CdSn4Te (P-3m1) by PBEsol -> magnetization M 0.00 Bohr magnetons per atom
KMo₂(PO₄)₃ (Pbcn) by r²SCAN+U (remark: the magnetic order is undecided) -> magnetization M 0.00 Bohr magnetons per atom
Be₄BO₄N (R3m) by HSEsol -> magnetization M 0.00 Bohr magnetons per atom
LiMgGeO₂(BO₃) (Pbam) by r²SCAN+rVV10 -> magnetization M 0.00 Bohr magnetons per atom
HgCd3In8Se16 (P-4m2) by r²SCAN+rVV10 -> magnetization M 0.00 Bohr magnetons per atom
AsSe₂ (C2) by r²SCAN+rVV10 -> magnetization M 0.00 Bohr magnetons per atom
Li₄MgZr₃N₆ (P3) by r2SCAN -> magnetization M 0.00 Bohr magnetons per atom
ZrNbSi (I4/mmm) by r2SCAN -> magnetization M 0.00 Bohr magnetons per atom
BeP₂O₆ (C2/m) by r²SCAN+rVV10 -> magnetization M 0.00 Bohr magnetons per atom
RbBa₂YTe₄ (Cmmm) by r²SCAN+rVV10 -> magnetization M 0.00 Bohr magnetons per atom
FeNi₁₁Ga₂Al₂ (P4/mmm) by r2SCAN -> magnetization M 0.37 Bohr magnetons per atom
Mn₉Al (R3̄m) by r2SCAN -> magnetization M 0.37 Bohr magnetons per atom
Tl2GeO3 (P212121) by r2SCAN -> magnetization M 0.00 Bohr magnetons per atom
BiCuOS (P4/nmm) by r²SCAN+D4 -> magnetization M 0.00 Bohr magnetons per atom
SnO(SO4) (Pnna) by HSE06 -> magnetization M 0.00 Bohr magnetons per atom
Zr₁₅Ag₂Hg₂Sb (R3̄m) by r²SCAN+rVV10 -> magnetization M 0.00 Bohr magnetons per atom
MnSi62S (R3m) by r2SCAN -> magnetization M 0.00 Bohr magnetons per atom
Zn₄Sb₂Te₃ (P222₁) by r²SCAN+rVV10 -> magnetization M 0.00 Bohr magnetons per atom
CoMnS₂ (I4̄2d) by r2SCAN -> magnetization M 0.50 Bohr magnetons per atom
BeAlPSe (P3m1) by r²SCAN+rVV10 -> magnetization M 0.00 Bohr magnetons per atom
Cs2MgGeSe4 (P42/nnm) by HSE06+D3 -> magnetization M 0.00 Bohr magnetons per atom
Co₇Al₃ (C2/m) by r2SCAN -> magnetization M 1.06 Bohr magnetons per atom
CaB₄O₇ (Pnma) by r2SCAN -> magnetization M 0.00 Bohr magnetons per atom
La₃SiBr₂ (I4/mmm) by r²SCAN+rVV10 -> magnetization M 0.00 Bohr magnetons per atom
GaGe₃As₄ (P4₃32) by r²SCAN+rVV10 -> magnetization M 0.00 Bohr magnetons per atom
Ba₂PdO₃ (Immm) by r²SCAN+rVV10 -> magnetization M 0.00 Bohr magnetons per atom
Mg₂Pt₄Ge (P4/mmm) by r2SCAN -> magnetization M 0.00 Bohr magnetons per atom
ordered NbFeGe₀.₅Si₀.₅ (Pmc2₁) by r2SCAN -> magnetization M 0.00 Bohr magnetons per atom
NaSbO₂ (Ccc2) by r2SCAN -> magnetization M 0.00 Bohr magnetons per atom
LaPt (P6₃/mmc) by r2SCAN -> magnetization M 0.00 Bohr magnetons per atom
CuGe64 (R-3m) by r2SCAN -> magnetization M 0.00 Bohr magnetons per atom
Sn3Ta2O8 (C2/c) by HSE06 -> magnetization M 0.00 Bohr magnetons per atom